formula	symmetry	case	method	remark	result
monoclinic AlRuLa	#12	-	MACE-MPA-0 (machine-learned potential)	-	polycrystalline shear modulus in the Voigt-Reuss-Hill approximation 34.76 GPa; Hill-averaged Young's modulus 84.46 GPa; isotropic Poisson ratio (VRH) 0.215; isotropic aggregate VP 3.823 km s⁻¹; transverse elastic wave velocity in the polycrystal 2.304 km s⁻¹; ΘD (elastic) 268.4 K
orthorhombic Co₄Zr₃Ge₂Si₂	#71	-	MACE-MPA-0 (machine-learned potential)	-	polycrystalline shear modulus in the Voigt-Reuss-Hill approximation 104.8 GPa; Hill-averaged Young's modulus 264.5 GPa; isotropic Poisson ratio (VRH) 0.262; isotropic aggregate VP 6.673 km s⁻¹; transverse elastic wave velocity in the polycrystal 3.789 km s⁻¹; ΘD (elastic) 512.0 K
tetragonal GaPd₆Mg	#123	-	MACE-MPA-0 (machine-learned potential)	-	polycrystalline shear modulus in the Voigt-Reuss-Hill approximation 38.16 GPa; Hill-averaged Young's modulus 103.7 GPa; elastic stiffness c11 144.2 GPa; elastic stiffness c12 111.2 GPa; elastic stiffness c13 110.5 GPa; elastic stiffness c33 147.7 GPa
Zn2PbTe4	I-42m	-	PET-OMAD-S (machine-learned potential)	-	polycrystalline shear modulus in the Voigt-Reuss-Hill approximation 15.16 GPa; Hill-averaged Young's modulus 39.59 GPa; elastic stiffness c11 54.83 GPa; elastic stiffness c12 35.22 GPa; elastic stiffness c13 26.75 GPa; elastic stiffness c33 34.49 GPa
orthorhombic NiPtCo₅Fe₅	#44	-	MACE-MPA-0 (machine-learned potential)	-	polycrystalline shear modulus in the Voigt-Reuss-Hill approximation 78.00 GPa; Hill-averaged Young's modulus 207.1 GPa; isotropic Poisson ratio (VRH) 0.328; isotropic aggregate VP 5.650 km s⁻¹; transverse elastic wave velocity in the polycrystal 2.860 km s⁻¹; ΘD (elastic) 416.8 K
monoclinic NiPdPtCr	#10	-	MACE-MPA-0 (machine-learned potential)	not the ground state	polycrystalline shear modulus in the Voigt-Reuss-Hill approximation 74.11 GPa; Hill-averaged Young's modulus 194.0 GPa; isotropic Poisson ratio (VRH) 0.309; isotropic aggregate VP 4.700 km s⁻¹; transverse elastic wave velocity in the polycrystal 2.472 km s⁻¹; ΘD (elastic) 340.6 K
tetragonal PtCo₂CrN	#123	-	SevenNet-l3i5 (machine-learned potential)	-	polycrystalline shear modulus in the Voigt-Reuss-Hill approximation 77.73 GPa; Hill-averaged Young's modulus 211.3 GPa; elastic stiffness c11 349.1 GPa; elastic stiffness c12 216.7 GPa; elastic stiffness c13 154.3 GPa; elastic stiffness c33 517.6 GPa
Pt4Cd2InGa	P4/mmm	-	PET-MAD-S 1.6 (machine-learned potential)	-	polycrystalline shear modulus in the Voigt-Reuss-Hill approximation 39.90 GPa; Hill-averaged Young's modulus 109.6 GPa; elastic stiffness c11 186.8 GPa; elastic stiffness c12 114.8 GPa; elastic stiffness c13 129.2 GPa; elastic stiffness c33 176.1 GPa
tetragonal In₃Sc₅	#139	-	MACE-MPA-0 (machine-learned potential)	-	polycrystalline shear modulus in the Voigt-Reuss-Hill approximation 35.93 GPa; Hill-averaged Young's modulus 89.77 GPa; structural energy difference relative to the P4/mmm form -18.76 meV/atom; isotropic Poisson ratio (VRH) 0.249; isotropic aggregate VP 4.596 km s⁻¹; transverse elastic wave velocity in the polycrystal 2.657 km s⁻¹
hexagonal CuPt₅	#189	-	SevenNet-l3i5 (machine-learned potential)	-	polycrystalline shear modulus in the Voigt-Reuss-Hill approximation 49.57 GPa; Hill-averaged Young's modulus 137.6 GPa; structural energy difference relative to the Cmmm form 49.52 meV/atom; isotropic Poisson ratio (VRH) 0.388; isotropic aggregate VP 3.791 km s⁻¹; transverse elastic wave velocity in the polycrystal 1.619 km s⁻¹
MnNi8Pt2Pd	Amm2	-	MACE-MPA-0 (machine-learned potential)	-	polycrystalline shear modulus in the Voigt-Reuss-Hill approximation 92.41 GPa; Hill-averaged Young's modulus 239.7 GPa; isotropic Poisson ratio (VRH) 0.297; isotropic aggregate VP 5.292 km s⁻¹; transverse elastic wave velocity in the polycrystal 2.846 km s⁻¹; ΘD (elastic) 408.9 K
rhombohedral HfIn₂MgO₆	#148	in the MgLa₂HfO₆ lattice	DFT-PBEsol	-	polycrystalline shear modulus in the Voigt-Reuss-Hill approximation 55.72 GPa; Hill-averaged Young's modulus 140.5 GPa; elastic stiffness c11 204.1 GPa; elastic stiffness c12 85.83 GPa; elastic stiffness c13 43.65 GPa
monoclinic V₂Se₃SH₂	#8	-	PET-OMAD-S+D3(BJ) (machine-learned potential)	-	polycrystalline shear modulus in the Voigt-Reuss-Hill approximation 45.73 GPa; Hill-averaged Young's modulus 114.1 GPa; maximum phonon frequency at Γ (simulation cell) 1348 cm^-1; energy relative to the ordered Pm structure 0.754 meV/atom; isotropic Poisson ratio (VRH) 0.248
cubic Rb₂SiH₆	#225	in the Cs₂SiH₆ lattice	DFT-PBEsol	-	polycrystalline shear modulus in the Voigt-Reuss-Hill approximation 8.13 GPa; Hill-averaged Young's modulus 19.12 GPa; elastic stiffness c11 21.72 GPa; elastic stiffness c12 3.85 GPa; elastic stiffness c44 7.64 GPa
rhombohedral Mg₇S₂Te₅	#160	-	MACE-MPA-0 (machine-learned potential)	-	polycrystalline shear modulus in the Voigt-Reuss-Hill approximation 14.54 GPa; Hill-averaged Young's modulus 39.24 GPa; elastic stiffness c11 67.89 GPa; elastic stiffness c12 34.87 GPa; elastic stiffness c13 28.01 GPa; elastic stiffness c33 72.98 GPa
TlAsP2Se6	P21	-	MACE-MPA-0 (machine-learned potential)	-	polycrystalline shear modulus in the Voigt-Reuss-Hill approximation 3.80 GPa; Hill-averaged Young's modulus 9.84 GPa; isotropic Poisson ratio (VRH) 0.295; isotropic aggregate VP 1.715 km s⁻¹; transverse elastic wave velocity in the polycrystal 0.925 km s⁻¹; ΘD (elastic) 98.43 K
hexagonal ScLuH₂Br₄	#174	-	SevenNet-l3i5+D3(BJ) (machine-learned potential)	-	polycrystalline shear modulus in the Voigt-Reuss-Hill approximation 20.69 GPa; Hill-averaged Young's modulus 52.23 GPa; maximum phonon frequency at Γ (simulation cell) 1498 cm^-1; energy relative to the ordered P-6m2 structure -4.895 meV/atom; isotropic Poisson ratio (VRH) 0.262
hexagonal AlGaRh₂Zr₂	#187	-	MACE-MPA-0 (machine-learned potential)	-	polycrystalline shear modulus in the Voigt-Reuss-Hill approximation 41.45 GPa; Hill-averaged Young's modulus 113.4 GPa; elastic stiffness c11 247.5 GPa; elastic stiffness c12 148.0 GPa; elastic stiffness c13 100.0 GPa; elastic stiffness c33 159.1 GPa
orthorhombic Mg₂Cd₃Se₅	#44	-	DFT-PBEsol	-	polycrystalline shear modulus in the Voigt-Reuss-Hill approximation 15.18 GPa; Hill-averaged Young's modulus 41.38 GPa; isotropic Poisson ratio (VRH) 0.363; isotropic aggregate VP 3.858 km s⁻¹; transverse elastic wave velocity in the polycrystal 1.790 km s⁻¹
tetragonal Co₃Ru₃WTi	#115	-	MACE-MPA-0 (machine-learned potential)	-	polycrystalline shear modulus in the Voigt-Reuss-Hill approximation 110.6 GPa; Hill-averaged Young's modulus 289.2 GPa; elastic stiffness c11 333.1 GPa; elastic stiffness c12 194.7 GPa; elastic stiffness c13 206.3 GPa; elastic stiffness c33 385.2 GPa
cubic Nb₃Ba₄LiO₁₂	#229	-	SevenNet-0 (machine-learned potential)	-	polycrystalline shear modulus in the Voigt-Reuss-Hill approximation 71.65 GPa; Hill-averaged Young's modulus 179.7 GPa; elastic stiffness c11 211.1 GPa; elastic stiffness c12 76.90 GPa; elastic stiffness c44 74.85 GPa; isotropic Poisson ratio (VRH) 0.254
monoclinic Nb₂Zr₂Si₃	#12	-	PET-OMat-S (machine-learned potential)	-	polycrystalline shear modulus in the Voigt-Reuss-Hill approximation 59.78 GPa; Hill-averaged Young's modulus 156.0 GPa; isotropic Poisson ratio (VRH) 0.304; isotropic aggregate VP 5.999 km s⁻¹; transverse elastic wave velocity in the polycrystal 3.181 km s⁻¹; ΘD (elastic) 402.6 K
tetragonal Fe₅Si₇	#107	-	MACE-MPA-0 (machine-learned potential)	-	polycrystalline shear modulus in the Voigt-Reuss-Hill approximation 82.75 GPa; Hill-averaged Young's modulus 209.2 GPa; elastic stiffness c11 238.1 GPa; elastic stiffness c12 123.8 GPa; elastic stiffness c13 94.01 GPa; elastic stiffness c33 231.7 GPa
rhombohedral B₇As₃Sb₄	#146	-	PET-MAD-S 1.6 (machine-learned potential)	-	polycrystalline shear modulus in the Voigt-Reuss-Hill approximation 98.14 GPa; Hill-averaged Young's modulus 229.8 GPa; elastic stiffness c11 258.9 GPa; elastic stiffness c12 51.37 GPa; elastic stiffness c13 37.30 GPa; elastic stiffness c33 277.5 GPa